Calculations on Hf-site Sc adjacent to Hf-site W in monoclinic HfO2 (charge +2, spin 1/2, about C1 symmetry, nucleus: O with 2 Hf at 2.14 to 2.25 Å and 1 Sc at 2.18 Å, with the most spin) with DD-PBE0 on HSE06 geometries yield an isotropic hyperfine interaction with the oxygen-17 nucleus of -42.3 MHz, an anisotropic part b of the ¹⁷O hyperfine interaction (A∥ = a_iso + 2b) of -122 MHz, a quadrupolar coupling constant χ of oxygen-17 of -14.5 MHz and a Voronoi spin population of the atom of 0.826 electrons. Calculations on Al-site Ca adjacent to Al-site Hf in α-Al2O3 (charge +1, spin 1/2, about C1 symmetry, nucleus: O with 4 Al at 1.84 to 1.98 Å, 2.79 Å from the atom with the most spin) with DD-PBE0 on HSE06 geometries yield an isotropic hyperfine interaction with the oxygen-17 nucleus of -3.76 MHz, an anisotropic part b of the ¹⁷O hyperfine interaction (A∥ = a_iso + 2b) of -3.85 MHz, a quadrupolar coupling constant χ of oxygen-17 of 2.19 MHz and a Voronoi spin population of the atom of 0.020 electrons.